We ran PBEsol on ZnScGaSe₂STe (space group No. 1) and found that its static dielectric constant is 11.4. We ran r2SCAN on BaCu₂O₂ (space group No. 141) (+2.25% shear strain between [001] and [100]) and found that its static dielectric constant is 14.7. We ran PBEsol on GaAl₂BP₄ (space group No. 38) (remark: doubtful) and found that its static dielectric constant is 11.7. We ran r2SCAN on Rb₂SbF₅ (rubidium pentafluoroantimonate) (space group No. 63) and found that its static dielectric constant is 6.9. We ran PBEsol on Ca₄MgTe₅ (space group No. 71) (-1% biaxial strain in the (001) plane) and found that its static dielectric constant is 16.3. We ran PBEsol on AlInSi₂O₇ (space group No. 5) and found that its static dielectric constant is 12.1. We ran PBEsol on LiLuNiSn (space group No. 216) (remark: doubtful) and found that its static dielectric constant is 29.4. We ran PBEsol on K₃NbSe₄ (space group No. 217) and found that its static dielectric constant is 9.7.